Calculated properties

ZrHf5N6 in R32, neutral V_Zr center, simulation box of 48 atoms
functional: DFT (r2SCAN)
average outward movement of the atoms coordinating the defect site: 0.069 Å
maximum host-atom displacement: 0.070 Å

RhAgF4 in P21/c, neutral Ag_Rh center, simulation box of 24 atoms
functional: DD-PBE0
remark: doubtful: the moment doesn't fit the electron count, so bands are partly filled on this k-mesh
calculated largest energy gap near the Fermi level: 1.367 eV
calculated highest occupied to lowest unoccupied eigenvalue gap: 0.000 eV
total spin magnetic moment of the cell: 1.499 μB
largest on-site spin moment: 0.532 μB